- CoAuSi2(110) surface (space group Pmc21), 9.0 Å thick film: DFT (PBE) average nearest-neighbour interatomic distance 2.312 Å, slab thickness between the outermost nuclei 8.086 Å, minimum distance between any two atoms 2.195 Å
- Al3PAs2(11-20) surface (space group P3m1), 7.9 Å thick film: DFT (PBEsol) average nearest-neighbour interatomic distance 2.391 Å, slab thickness between the outermost nuclei 6.560 Å, minimum distance between any two atoms 2.328 Å
- Ti2Sn(11-20) surface (space group P63/mmc), 4.7 Å thick film: DFT (PBEsol) average nearest-neighbour interatomic distance 2.744 Å, slab thickness between the outermost nuclei 2.876 Å, minimum distance between any two atoms 2.708 Å
- Ga2AlP2As(100) surface (space group I-4m2), 5.9 Å thick film: DFT (PBEsol) average nearest-neighbour interatomic distance 2.364 Å, slab thickness between the outermost nuclei 4.487 Å, minimum distance between any two atoms 2.332 Å
- Cd2ZnS3 (space group C2), (100) surface, 12.0 Å film: DFT (PBEsol) average nearest-neighbour interatomic distance 2.360 Å, slab thickness between the outermost nuclei 10.45 Å, minimum distance between any two atoms 2.256 Å
- ScNi2Si2 (space group I4/mmm), (100) surface, 3.8 Å film: DFT (PBE) average nearest-neighbour interatomic distance 2.308 Å, slab thickness between the outermost nuclei 2.435 Å, minimum distance between any two atoms 2.233 Å
- DyLaCdZn(110) surface (space group F-43m), 5.2 Å thick film: DFT (LDA) average nearest-neighbour interatomic distance 2.955 Å, slab thickness between the outermost nuclei 2.983 Å, minimum distance between any two atoms 2.888 Å
- AlGaMgS4 (space group R3m), sheet, 2 layers: PBE+D3(BJ) average nearest-neighbour interatomic distance 2.332 Å, vertical distance between the top and bottom atoms 21.12 Å, average interlayer spacing 11.87 Å
- RuRhAl2(110) surface (space group P4/mmm), 6.4 Å thick film: DFT (PBE) average nearest-neighbour interatomic distance 2.566 Å, slab thickness between the outermost nuclei 4.278 Å, minimum distance between any two atoms 2.524 Å
- A-type Y2O3(0001) surface (space group P-3m1), 17.3 Å thick film: DFT (PBEsol) average nearest-neighbour interatomic distance 2.260 Å, slab thickness between the outermost nuclei 15.73 Å, minimum distance between any two atoms 2.186 Å
- NiPdGe2(100) surface (space group Pmn21), 7.1 Å thick film: DFT (PBE) average nearest-neighbour interatomic distance 2.393 Å, slab thickness between the outermost nuclei 5.180 Å, minimum distance between any two atoms 2.312 Å
- TiOBr (space group Pmmn), sheet, number of layers: 2: PBE+D3(BJ) average nearest-neighbour interatomic distance 2.179 Å, vertical distance between the top and bottom atoms 13.25 Å, average interlayer spacing 7.991 Å
- TaWN2(11-20) surface (space group P3m1), 9.1 Å thick film: DFT (PBEsol) (remark: doubtful: the cells may differ in a second way, such as a distortion that only some of them made, so their differences needn't come from the stated change) average nearest-neighbour interatomic distance 1.995 Å, minimum distance between any two atoms 1.894 Å
- Heusler TiFe2Sn(110) surface (space group Fm-3m), 8.4 Å thick film: DFT (PBEsol) (remark: doubtful) average nearest-neighbour interatomic distance 2.449 Å, slab thickness between the outermost nuclei 6.898 Å, minimum distance between any two atoms 2.372 Å
- RuAl2N3 (space group Pmmn), (010) surface, 4.2 Å film: DFT (PBEsol) average nearest-neighbour interatomic distance 1.992 Å, slab thickness between the outermost nuclei 2.351 Å, minimum distance between any two atoms 1.950 Å
- wurtzite GaAs (space group P63mc), (10-10) surface, 10.4 Å film: DFT (PBEsol) average nearest-neighbour interatomic distance 2.431 Å, slab thickness between the outermost nuclei 8.647 Å, minimum distance between any two atoms 2.377 Å
- alpha-PbO2-type SnO2 (space group Pbcn), (100) surface, 4.8 Å film: DFT (PBE) average nearest-neighbour interatomic distance 2.002 Å, slab thickness between the outermost nuclei 4.618 Å, minimum distance between any two atoms 1.981 Å
- α-V2O5(010) surface (space group Pmmn), 5.8 Å thick film: DFT (PBEsol) average nearest-neighbour interatomic distance 1.691 Å, slab thickness between the outermost nuclei 4.376 Å, minimum distance between any two atoms 1.587 Å
- anti-NiAs-type NbN(10-10) surface, 7.7 Å thick film: DFT (PBE) average nearest-neighbour interatomic distance 2.158 Å, slab thickness between the outermost nuclei 6.457 Å, minimum distance between any two atoms 2.130 Å
- In2SbBi (space group P4mm), sheet, 1 layer: PBE+D3(BJ) average nearest-neighbour interatomic distance 3.035 Å, vertical distance between the top and bottom atoms 13.60 Å, length of lattice vector a 4.792 Å
- NbWMo (space group Fmm2), (100) surface, 7.9 Å film: DFT (PBEsol) average nearest-neighbour interatomic distance 2.575 Å, slab thickness between the outermost nuclei 6.282 Å, minimum distance between any two atoms 2.455 Å
- Ni3Fe, (111) film, thickness ≈ 8 Å, Pd substituted for the outermost Ni: DFT (PBE) average nearest-neighbour interatomic distance 2.477 Å, vertical distance between the top and bottom atoms 6.597 Å, shortest interatomic distance between a substituted site and the remainder of the film 2.526 Å
- fluorite-type CoSi2(110) surface (space group Fm-3m), 5.7 Å thick film: DFT (PBE) average nearest-neighbour interatomic distance 2.298 Å, slab thickness between the outermost nuclei 3.811 Å, minimum distance between any two atoms 2.282 Å
- Li2RhGa(110) surface (space group F-43m), 6.3 Å thick film: DFT (PBEsol) average nearest-neighbour interatomic distance 2.501 Å, slab thickness between the outermost nuclei 5.252 Å, minimum distance between any two atoms 2.416 Å
- zinc-blende HgSe(110) surface (space group F-43m), 8.7 Å thick film: DFT (r2SCAN) average nearest-neighbour interatomic distance 2.600 Å, slab thickness between the outermost nuclei 7.018 Å, minimum distance between any two atoms 2.598 Å
- CoNiAs2(11-20) surface (space group P-3m1), 7.2 Å thick film: DFT (PBE) average nearest-neighbour interatomic distance 2.323 Å, slab thickness between the outermost nuclei 5.733 Å, minimum distance between any two atoms 2.251 Å
- MnSiSb2(11-20) surface (space group P3m1), 6.0 Å thick film: DFT (PBEsol) average nearest-neighbour interatomic distance 2.574 Å, slab thickness between the outermost nuclei 4.603 Å, minimum distance between any two atoms 2.342 Å
- beta-NaS (space group P63/mmc), (11-20) surface, 11.1 Å film: DFT (PBEsol) average nearest-neighbour interatomic distance 2.466 Å, slab thickness between the outermost nuclei 8.828 Å, minimum distance between any two atoms 2.159 Å
- KNi2Se2(101) surface (space group I4/mmm), 11.1 Å thick film: DFT (r2SCAN) average nearest-neighbour interatomic distance 2.493 Å, slab thickness between the outermost nuclei 10.38 Å, minimum distance between any two atoms 2.236 Å
- NaFeO2(11-20) surface (space group R-3m), 5.7 Å thick film: DFT (LDA) average nearest-neighbour interatomic distance 1.952 Å, slab thickness between the outermost nuclei 4.801 Å, minimum distance between any two atoms 1.814 Å
- orthorhombic PdS2, sheet, number of layers: 2: rVV10 average nearest-neighbour interatomic distance 2.203 Å, vertical distance between the top and bottom atoms 5.118 Å, average interlayer spacing 3.804 Å
- Na2S, (111) film, thickness ≈ 11 Å, Li substituted for the outermost Na: DFT (PBEsol) average nearest-neighbour interatomic distance 2.771 Å, vertical distance between the top and bottom atoms 8.603 Å, shortest interatomic distance between a substituted site and the remainder of the film 2.713 Å